Calculated properties

We ran LDA on the (10-10) facet of hexagonal strontium lanthanum nickel boride SrLaNi8B2 (space group #191) (non-spin-polarized) and found that its surface energy γ is 2.02 J/m^2. When Ga4SnO8 (space group C2/m) is calculated with G0W0@r2SCAN, before the exciton, the calculated Eg (G0W0, no excitonic correction) is 4.80 eV. When orthorhombic barium tantalum oxide Ba2Ta2O7 (space group #63) is calculated with r2SCAN (on a learned potential's structures, which DFT didn't relax again where its forces were small, with any size correction from that potential's own relaxations), the interstitial Cu migration barrier along the lowest-energy path is 0.184 eV. We ran r²SCAN on the (10-10) facet of hexagonal chromium gallium carbide Cr2GaC (space group #194) and found that its surface energy γ is 1.87 J/m^2. We ran r2SCAN+rVV10 on the (101) facet of orthorhombic strontium zinc oxide SrZnO2 (space group #62) and found that its χ (semilocal DFT) is 1.69 eV and its ionisation potential from a semi-local functional is 4.46 eV. When the (151) facet of orthorhombic yttrium indium germanide Y2InGe2 (space group #65) is calculated with r²SCAN, the surface energy γ is 0.85 J/m^2. When orthorhombic silver magnesium fluoride AgMgF3 (space group #62) is calculated with HSE06, the calculated Eg is 4.26 eV. When tetragonal hafnium molybdenum silicide Hf2MoSi2 (space group #127) is calculated with r²SCAN, the density is 10.19 g/cm^3, the formation energy ΔEcp relative to the most competing phases is -25 meV atom⁻¹, the cohesive energy Ec is 6.35 eV atom⁻¹ and the D(EF) is 0.27 per eV per atom. We ran r²SCAN on rhombohedral Ru-Ir compound Ru4Ir3 (space group #166) and found that its volume is 13.8 Å³ per atom. We ran HSE06+D3 on monoclinic Ga3SiCN3 (space group #6) and found that its calculated Eg is 4.03 eV. We ran r2SCAN+rVV10 on Nb2Te2Se (space group P21/m) and found that its formation energy is -0.71 eV atom⁻¹. When a neutral aluminum vacancy (V_{Al}) in tetragonal zinc aluminum telluride ZnAl2Te4 (space group #121) (aluminum-rich environment) is calculated with r2SCAN+rVV10, the formation energy is 3.54 eV. We ran r²SCAN on monoclinic MgLaNaTeO6 (space group #11) and found that its calculated Eg is 3.65 eV. We ran DD-RSH-CAM on rock-salt SrS (space group Fm-3m) and found that its calculated electronic band gap from the dielectric-dependent range-separated hybrid DD-RSH-CAM is 4.27 eV. When it is measured, the band gap is 4.3 eV (face-centred cubic). We ran r2SCAN, against HSE06's band edges on boron substituting for phosphorus (B_{P}) in monoclinic Sn2Be2AsP3 (space group #5) and found that its acceptor level above the VBM is 0.36 eV and its depth ΔE of the deepest defect level from the closer of Ec and Ev is 0.61 eV. We ran HSE06 on monoclinic PbBa2TeO6 (space group #12) and found that its formation energy is -1.92 eV atom⁻¹. When the (11-2) facet of double perovskite TaCrCa2O6 is calculated with r²SCAN, the surface energy γ is 1.57 J/m^2. When the (112) surface of AgCu2AsTe4 (space group I-42m) is calculated with r2SCAN+rVV10, the surface energy γ is 0.43 J/m^2. We ran r²SCAN on the (201) surface of Ti3NbC4 (space group Cmmm) and found that its work function φ is 4.02 eV. When monoclinic calcium vanadium oxide CaV2O6 (space group #12) is calculated with HSEsol, the magnetic moment per atom is 0.00 μB/atom. We ran r2SCAN+rVV10 on AuNb2Se6 (space group C2/m) and found that its volume is 22.6 Å³ per atom. We ran r²SCAN on sulvanite Cu3NbTe4 (space group P-43m) (elements: metals) (remark: another defect is cheaper) and found that its minimum site-exchange energy of two unlike atoms is 2.89 eV. When the (211) surface of Fe13Co3 (space group Pm-3m) is calculated with r²SCAN, the surface energy γ is 2.73 J/m^2. We ran r²SCAN on the (211) facet of tetragonal Pd-Pt-Cd compound Pd4Pt4Cd (space group #139) and found that its work function φ is 4.92 eV.